First-principles data

DFT-r2SCAN run on LaPt2Ni [P4/mmm] finished: N(E) within ~0.2 eV of E_F = 0.761 states/eV per atom, mean carrier speed at the Fermi energy = 3.377 10⁵ m/s, Voigt–Reuss–Hill shear modulus = 50.86 GPa, E_Hill = 136.3 GPa, single-crystal elastic constant C11 = 193.0 GPa, single-crystal elastic constant C12 = 106.1 GPa